[r2SCAN shifted to the HSE06 gap] CdZn7Se8 (space group F-43m): long-wavelength index of refraction = 2.47, electronic contribution to the dielectric constant = 6.09, n at 589 nm = 2.68, threshold energy for direct absorption of 1 per micrometer = 2.24 eV, theoretical absorption onset relative to the band gap = 0.02 eV, threshold energy for direct absorption of 10 per micrometer = 3.55 eV